Simulation summary

Q: What does r²SCAN+rVV10 give for CsKAuBi in Ama2, #40?
A: The calculated band gap is 1.3 eV.

Task: estimate the HSE06 result for Cs2PtF6 in P-3m1, #164.
Answer: calculated band gap 5.0 eV

Q: What does HSE06 give for Ra2HfO4 in P21/c?
A: The calculated band gap is 4.7 eV.

Q: What does HSE06 give for Sr(OH)2 in Aea2?
A: The calculated band gap is 5.6 eV.